{"compound": "As6GeHf4Pb", "space_group": "#121", "method": "r²SCAN", "density of states within about 0.4 eV of the Fermi level [states/eV per atom]": 0.380, "highest zone-centre vibration of the computed cell [cm⁻¹]": 247.6, "energy of mixing from Hf2GeAs3 and Hf2PbAs3 in the P-4m2 structure [meV/atom]": 22.00}
{"compound": "Nb2Mo2SSe7", "space_group": "P3m1", "method": "rMS-RPBEl", "density of states within about 0.4 eV of the Fermi level [states/eV per atom]": 0.386}
{"compound": "La2Rh4Zn5In", "space_group": "Cmmm", "method": "HSE06", "density of states within about 0.4 eV of the Fermi level [states/eV per atom]": 0.402}
{"compound": "CoCu2NiRu2Ti6", "space_group": "#107", "method": "MS0", "density of states within about 0.4 eV of the Fermi level [states/eV per atom]": 0.842}
{"compound": "FeLaSi2", "space_group": "#12", "method": "r²SCAN", "density of states within about 0.4 eV of the Fermi level [states/eV per atom]": 0.731}
{"compound": "Co2NbNi2Rh", "space_group": "#44", "method": "HISS", "density of states within about 0.4 eV of the Fermi level [states/eV per atom]": 0.244, "spin polarisation near the Fermi level [%]": -1.42, "largest spin moment on one atom [μB]": 2.217}
{"compound": "Ba3Cu2O4Se2Sr", "space_group": "#107", "method": "LDA", "density of states within about 0.4 eV of the Fermi level [states/eV per atom]": 0.400}
{"compound": "TaTiC2", "space_group": "P-6m2", "method": "HSE06", "density of states within about 0.4 eV of the Fermi level [states/eV per atom]": 0.255}
{"compound": "Al9Mo2Rh", "space_group": "#149", "method": "vdW-DF-C09", "density of states within about 0.4 eV of the Fermi level [states/eV per atom]": 0.349}
{"compound": "Ag2BrCl2I", "space_group": "#1", "method": "r2SCAN+D3(BJ)", "density of states within about 0.4 eV of the Fermi level [states/eV per atom]": 0.527, "highest zone-centre vibration of the computed cell [cm⁻¹]": 261.9, "energy of mixing from Ag2BrCl3 and Ag2BrI3 in the Pm structure [meV/atom]": -8.707}
{"compound": "AgZn2Zr3", "space_group": "#123", "method": "TM", "remark": "doubtful: the cells may differ in a second way, such as a distortion that only some of them made, so their differences needn't come from the stated change", "density of states within about 0.4 eV of the Fermi level [states/eV per atom]": 0.897}
{"compound": "Cu2O4Si", "space_group": "#122", "system": "+1.6% biaxial strain in the (001) plane", "method": "r2SCAN+D4", "density of states within about 0.4 eV of the Fermi level [states/eV per atom]": 0.416, "spin polarisation near the Fermi level [%]": -76.07, "largest spin moment on one atom [μB]": 0.709, "energy relative to the unstrained cell [meV/atom]": 0.499, "mean in-plane stress, positive in tension [GPa]": 0.311}